First-principles data

At the DFT (PBE) level, CuFeF6 in R32 shows a largest local moment of 3.52 μB, a saturation magnetic polarisation J$_s$ of 0.00 T and an energy of the lowest non-ferromagnetic order relative to the ferromagnetic state of -65 meV per magnetic atom.
According to r2SCAN+rVV10, Au$_2$C$_4$HgN$_4$ in No. 12 has a volumetric mass density of 6.09 g cm⁻³, an E$_{compound}$ − E$_{competing}$ phases of 521 meV per atom and an E$_{coh}$ per atom of 4.81 eV/atom.